Calculations on Al2MoNaF6 (Fm-3m) (in the unit cell of NaMoTl2F6) with r²SCAN+rVV10 yield a net magnetization of 0.3 μB per atom. With DFT-HSE06, we obtain for Al2Co3 (R-3m) a net magnetization of 1.0 μB per atom.